DD-PBE0 gives the O-site Cl dopant in low-density a-InGaZnO4 (5.53 g/cc) (original O-site coordination: 1 Ga + 3 In at 1.87, 2.11, 2.24 and 2.42 Å, respectively) (remark: a learned potential made the glass; not checked against measurements; one site in one model; includes a lasting rearrangement of the glass) a (+/-) CTL below the CBM of -0.09 eV.